Simulation summary

1. 2H-MoS$_{2}$ (space group No. 194), vacancy-hydrogen pair (V$_\text{Mo}$–H$_\text{i}$), 2H polytype, experimental lattice constants, charge state -3: r2SCAN (remark: such values missed their lab check, which had only other elements; an unsure alignment) initial-state S 2p core-level shift ΔE$_{B}$ with respect to the perfect crystal for the atom at 0.5 Å from the defect centre -0.78 eV, mean initial-state Mo 3d binding energy shift of 2 atoms at 2.5 Å from the defect centre, relative to the pristine crystal -1.25 eV, initial-state S 2p core-level shift ΔE$_{B}$ with respect to the perfect crystal for the atom at 2.7 Å from the defect centre -1.86 eV, mean initial-state S 2p binding energy shift of 2 atoms at 2.8 Å from the defect centre, relative to the pristine crystal -2.06 eV, mean initial-state S 2p binding energy shift of 2 atoms at 3.6 Å from the defect centre, relative to the pristine crystal -0.92 eV, mean initial-state Mo 3d binding energy shift of 2 atoms at 3.7 Å from the defect centre, relative to the pristine crystal -1.37 eV